Computed values

1. gas-phase dissociative ionization e⁻ + GaH(OEt) → Ga(OEt) + H⁺ + 2 e⁻: PBE0-D3(BJ)//ωB97X-D3(BJ) (remark: not checked against measurements) thermodynamic energy threshold E_thr at 0 K 14.69 eV
2. polar dissociation of an isolated MoClBr₂ molecule to MoBr₂⁺ and Cl⁻ by electron impact: ωB97M-V//ωB97X-D3(BJ) (remark: not checked against measurements) thermodynamic energy threshold E_thr at 0 K 8.84 eV
3. gas-phase dissociative ionization e⁻ + GeMe2Cl2 → GeMe2Cl + Cl⁺ + 2 e⁻: PBE0-D3(BJ)//ωB97X-D3(BJ) (remark: not checked against measurements) thermodynamic energy threshold E_thr at 0 K 17.20 eV
4. gas-phase EI fragmentation pathway RhBr₄ + e⁻ → RhBr₃ + Br⁺ + 2e⁻: PBE0-D3(BJ)//ωB97X-D3(BJ) (remark: not checked against measurements; a ground state's spin is unsure) thermodynamic energy threshold E_thr at 0 K 13.54 eV
5. gas-phase dissociative ionization e⁻ + Ir(C4H6) → Ir⁺ + 1,3-C4H6 + 2 e⁻, ligand: butadiene: PBE0-D3(BJ)//ωB97X-D3(BJ) (remark: not checked against measurements; includes a large, rough spin-orbit shift; a ground state's spin is unsure) thermodynamic energy threshold E_thr at 0 K 11.12 eV
6. gas-phase EI fragmentation pathway MoFCl₅ + e⁻ → MoFCl₄ + Cl⁺ + 2e⁻: PBE0-D3(BJ)//ωB97X-D3(BJ) (remark: not checked against measurements) thermodynamic energy threshold E_thr at 0 K 14.31 eV
7. the gas-phase ion-pair formation e⁻ + Ru(allyl)Cl(CO)3 → Ru(allyl)(CO)3⁺ + Cl⁻ + e⁻: B2GP-PLYP-D3(BJ)//ωB97X-D3(BJ) (remark: not checked against measurements) thermodynamic energy threshold E_thr at 0 K 6.81 eV
8. RuF₂⁻ + O dissociation channel of electron attachment to an isolated RuOF₂ molecule: ωB97M-V//ωB97X-D3(BJ) (remark: not checked against measurements) thermodynamic energy threshold E_thr at 0 K 1.98 eV
9. reaction Zr(NH₂)₃(g) + e⁻ → Zr(NH₂)₂(g) + NH₂⁺(g) + 2e⁻: r2SCAN-D4//ωB97X-D3(BJ) (remark: not checked against measurements; a ground state's spin is unsure) thermodynamic energy threshold E_thr at 0 K 15.49 eV
10. gas-phase ion-pair formation e⁻ + BF3(PMe3) → BF2(PMe3)⁺ + F⁻ + e⁻: PBE0-D3(BJ)//ωB97X-D3(BJ) (remark: not checked against measurements) thermodynamic energy threshold E_thr at 0 K 8.41 eV
11. gas-phase dissociative ionization e⁻ + In(SiMe3)Cl2 → In(SiMe3)Cl + Cl⁺ + 2 e⁻: r2SCAN-D4//ωB97X-D3(BJ) (remark: not checked against measurements) thermodynamic energy threshold E_thr at 0 K 16.94 eV
12. gas-phase dissociative ionization e⁻ + InMe(nPr) → In(nPr)⁺ + CH3 + 2 e⁻: PBE0-D3(BJ)//ωB97X-D3(BJ) (remark: not checked against measurements) thermodynamic energy threshold E_thr at 0 K 7.93 eV